Computed values

According to RPBE, orthorhombic Ca1 Cu3 O5 Sr1 (space group Imm2, No. 44) (remark: doubtful) has a density of states within about 0.4 eV of the Fermi level of 0.488 states/eV per atom.
At the r²SCAN level, substitutional arsenic on the tellurium site in rhombohedral ordered HgS0.5Te0.5 (space group R3m, No. 160) (1 out of 7) shows a density of states within about 0.4 eV of the Fermi level of 0.180 states/eV per atom.
According to GGA-PBEsol, Mg substituting for Zn (next to 9 Al and 3 Zn) in Zn3Al5 (space group P2/m) (8.33% Mg) has a density of states within about 0.4 eV of the Fermi level of 0.334 states/eV per atom.
At the GGA-PBE level, trigonal Ni2 Pt1 (space group P-3m1, No. 164) (biaxially strained by -3% in the (0001) plane ({111} in cubic notation)) shows a density of states within about 0.4 eV of the Fermi level of 1.390 states/eV per atom, a spin polarisation near the Fermi level of -62.59 % and a largest spin moment on one atom of 0.771 μB.
According to GGA-PBE, neutral antisite silicon on the cobalt sublattice (site 1 of 2) in orthorhombic Co3 Ni1 Si8 (space group Cmmm, No. 65) (24-atom host supercell) has a density of states within about 0.4 eV of the Fermi level of 0.269 states/eV per atom.
According to GGA-PBEsol, O substituting for N (next to 1 Hf and 5 Zr) in Hf3Zr4C2N5 (space group I4mm) (20% O) has a density of states within about 0.4 eV of the Fermi level of 0.295 states/eV per atom.
According to r²SCAN, triclinic Se2 Sn1 Te2 W1 (space group P-1, No. 2) has a density of states within about 0.4 eV of the Fermi level of 0.451 states/eV per atom.
At the GGA-PBE level, hexagonal C2 Si1 Ti4 Zn1 (space group P-6m2, No. 187) shows a density of states within about 0.4 eV of the Fermi level of 0.514 states/eV per atom.